Within r2SCAN+rVV10, the (110) surface of VCoSb (F-43m) is found to have a work function of 4.49 eV.

Within r²SCAN, ZnAl$_2$SiN$_4$ (P2$_1$) is found to have a D$_{calc}$ of 4.08 g cm⁻³, an energy relative to the most stable decomposition products of 13 meV per atom and a cohesion energy of 5.35 eV per atom.